DFT results

According to PBEsol+DMFT, Zn2CoNi (C2/m) has a largest paramagnetic-state d-shell local moment at long times of 0.682 μ_B, a largest instantaneous d-electron local moment of 1.495 μ_B and a quasiparticle mass enhancement of 2.076.
At the PBEsol+DMFT level, Fe3PdB2 (Fmm2) shows a largest paramagnetic-state d-shell local moment at long times of 1.743 μ_B, a largest instantaneous d-electron local moment of 2.306 μ_B and a quasiparticle mass enhancement of 3.403.
According to PBEsol+DMFT, Ti3AuN (P63/mmc) has a largest paramagnetic-state d-shell local moment at long times of 0.178 μ_B, a largest instantaneous d-electron local moment of 1.593 μ_B and a quasiparticle mass enhancement of 1.260.
At the PBEsol+DMFT level, YCrF6 (R-3) shows a largest paramagnetic-state d-shell local moment at long times of 2.933 μ_B and a largest instantaneous d-electron local moment of 3.015 μ_B.
At the PBEsol+DMFT level, L10 IrMn (+2.25% uniaxial strain along [001], other dimensions held) shows a largest paramagnetic-state d-shell local moment at long times of 3.166 μ_B and a largest instantaneous d-electron local moment of 3.436 μ_B.
At the PBEsol+DMFT level, MgCr2SnO6 (R3) (on the lattice of MnCr2SnO6) shows a largest paramagnetic-state d-shell local moment at long times of 2.942 μ_B and a largest instantaneous d-electron local moment of 3.074 μ_B.
According to PBEsol+DMFT, TiNi2 (Fd-3m) has a largest paramagnetic-state d-shell local moment at long times of 0.277 μ_B, a largest instantaneous d-electron local moment of 1.656 μ_B and a quasiparticle mass enhancement of 1.344.
At the PBEsol+DMFT level, Ti2Mn3Fe (R-3m) (on the lattice of Sc2Mn3Fe) shows a largest paramagnetic-state d-shell local moment at long times of 0.791 μ_B, a largest instantaneous d-electron local moment of 2.204 μ_B and a quasiparticle mass enhancement of 1.819.
At the PBEsol+DMFT level, ordered Ni3Te1.5Se0.5 (R3) (on the lattice of Pd6Te3Se) shows a largest paramagnetic-state d-shell local moment at long times of 0.224 μ_B, a largest instantaneous d-electron local moment of 1.014 μ_B and a quasiparticle mass enhancement of 1.976.
At the PBEsol+DMFT level, MgLaCo2P2 (P-3m1) shows a largest paramagnetic-state d-shell local moment at long times of 0.178 μ_B, a largest instantaneous d-electron local moment of 1.351 μ_B and a quasiparticle mass enhancement of 1.291.
At the PBEsol+DMFT level, Heusler ScPd2In shows a largest paramagnetic-state d-shell local moment at long times of 0.015 μ_B, a largest instantaneous d-electron local moment of 0.712 μ_B and a quasiparticle mass enhancement of 1.010.
According to PBEsol+DMFT, ZrTaNb2Ge2 (P4mm) has a largest paramagnetic-state d-shell local moment at long times of 0.035 μ_B, a largest instantaneous d-electron local moment of 1.706 μ_B and a quasiparticle mass enhancement of 1.039.
According to PBEsol+DMFT, CrAs2 (chromium diarsenide) (Pnnm) (remark: not the ground state) has a largest paramagnetic-state d-shell local moment at long times of 2.387 μ_B and a largest instantaneous d-electron local moment of 2.816 μ_B.
At the PBEsol+DMFT level, 211 MAX phase vanadium aluminum carbide shows a largest paramagnetic-state d-shell local moment at long times of 0.156 μ_B, a largest instantaneous d-electron local moment of 1.789 μ_B and a quasiparticle mass enhancement of 1.217.
At the PBEsol+DMFT level, AgIn2NiBiSb (C2) shows a largest paramagnetic-state d-shell local moment at long times of 0.062 μ_B, a largest instantaneous d-electron local moment of 0.966 μ_B and a quasiparticle mass enhancement of 1.143.
According to PBEsol+DMFT, MoO2I2 (C2/c) (at 6 GPa) has a largest paramagnetic-state d-shell local moment at long times of 0.065 μ_B, a largest instantaneous d-electron local moment of 1.636 μ_B and a quasiparticle mass enhancement of 1.038.
At the PBEsol+DMFT level, Ni5PtCo2 (I4/mmm) shows a largest paramagnetic-state d-shell local moment at long times of 1.429 μ_B, a largest instantaneous d-electron local moment of 1.814 μ_B and a quasiparticle mass enhancement of 2.997.
At the PBEsol+DMFT level, NbAl (Cmmm) shows a largest paramagnetic-state d-shell local moment at long times of 0.100 μ_B, a largest instantaneous d-electron local moment of 1.723 μ_B and a quasiparticle mass enhancement of 1.099.
At the PBEsol+DMFT level, HfVSi2O7 (C2) shows a largest paramagnetic-state d-shell local moment at long times of 2.942 μ_B and a largest instantaneous d-electron local moment of 3.004 μ_B.
According to PBEsol+DMFT, cubic BaFeO3 (Pm-3m) (-1.2% biaxial strain in the (111) plane) has a largest paramagnetic-state d-shell local moment at long times of 3.785 μ_B and a largest instantaneous d-electron local moment of 3.944 μ_B.
At the PBEsol+DMFT level, CaTiN2 (P4/nmm) (on the lattice of CaHfN2) shows a largest paramagnetic-state d-shell local moment at long times of 0.031 μ_B and a largest instantaneous d-electron local moment of 1.369 μ_B.
At the PBEsol+DMFT level, NiPTe (P3m1) shows a largest paramagnetic-state d-shell local moment at long times of 0.050 μ_B, a largest instantaneous d-electron local moment of 1.011 μ_B and a quasiparticle mass enhancement of 1.073.
At the PBEsol+DMFT level, TaRhPt2 (P4/mmm) shows a largest paramagnetic-state d-shell local moment at long times of 0.057 μ_B, a largest instantaneous d-electron local moment of 1.228 μ_B and a quasiparticle mass enhancement of 1.038.
At the PBEsol+DMFT level, CaNiC (P42/mmc) (on the lattice of CaNiN) shows a largest paramagnetic-state d-shell local moment at long times of 0.000 μ_B, a largest instantaneous d-electron local moment of 0.923 μ_B and a quasiparticle mass enhancement of 1.065.